First-principles data

With r2SCAN+rVV10, we obtain for Y3Te2Se2 [C2/m] a formation energy per atom of -1.95 eV atom⁻¹. With SevenNet-0 (machine-learned potential), we obtain for Ni2AgSn [Amm2] (remark: doubtful: it relaxed to a cell whose proportions differ from the given one's by over 8%) a formation energy per atom of -0.01 eV atom⁻¹.